First-principles data

ReCl4 (P2/c, No. 13) by r2SCAN+rVV10 → maximum local magnetic moment 1.63 μ_B, magnetisation μ0M 0.00 T
Mn2F5 (Cmcm, No. 63) by r2SCAN+U → density ρ 3.29 g/cm³, ΔE vs. competing phases 10 meV per atom; vs experiment: Mn2F5 (phase not stated): density 3.93 g/cm³ (powder, X-ray density from the cell, X-ray diffraction)
Bi2CdTiO6 (R3, No. 146) by an optimally tuned hybrid with spin-orbit coupling → calculated Eg 3.56 eV
HfZrV4 (F-43m) by DFT (PBEsol) → net magnetization 0.00 μB/atom
KICl2 (P4/mmm) by hybrid DFT (HSE06) → calculated direct band gap 2.28 eV
VMoF6 (Fm-3m, No. 225) by r2SCAN+U → net magnetization 0.12 μB/atom
antiperovskite Mn3AgN by DFT (r2SCAN) → calculated Eg 0.00 eV
ordered Mg0.5Cd0.5Te (P-4m2, No. 115) by hybrid DFT (HSE06) → calculated direct band gap 2.28 eV, density ρ 4.68 g/cm³, ΔE vs. competing phases 3 meV per atom